[optB88-vdW//r²SCAN+rVV10] clean (100) surface of TiN, full inhibitor layer of benzoic acid (bound by PhCOOH → C7H5O2* + ½ H2), 1.78 nm² cell, 5.6 molecules per nm² (remark: r2SCAN+rVV10 missed its lab check on layers' densities and losses; its electronic state is in doubt): mean ΔEr per molecule = -2.62 eV